Simulation summary

anisotropic Eliashberg theory in PBEsol run on YTe (No. 194) finished: superconducting temperature by anisotropic Eliashberg theory = 0.3 K; vs experimental value: YTe (Fm-3m): superconducting temperature = 1.02 K
anisotropic Eliashberg theory in PBEsol run on Sc₂TaMoC₄ (No. 194) finished: superconducting temperature by anisotropic Eliashberg theory = 14.0 K
anisotropic Eliashberg theory in PBEsol run on LiTaB₄ (No. 191) finished: superconducting temperature by anisotropic Eliashberg theory = 0.0 K
anisotropic Eliashberg theory in PBEsol run on PdAu₃ (No. 139) finished: superconducting temperature by anisotropic Eliashberg theory = 0.0 K
anisotropic Eliashberg theory in PBEsol run on Pd₆SiAs₂ (No. 189) finished: superconducting temperature by anisotropic Eliashberg theory = 0.5 K